Calculated properties

Within PBEsol on HSE06 geometries, a Ga–O defect pair (Ga_As–O_As) in zinc-blende GaAs (F-43m, No. 216) (charge 0, spin 1/2, about C1 symmetry, nucleus: As with 4 Ga at 2.45 to 2.50 Å, 4.04 Å from the atom with the most spin) (remark: the isotropic part lacks core polarization; in a test radical the isotropic part was over 25% off the all-electron value) is found to have an isotropic part of the ⁷⁵As hyperfine interaction of 55.2 MHz and a ⁷⁵As dipolar hyperfine coupling A_dip (A∥ = A_iso + 2A_dip) of 21.4 MHz.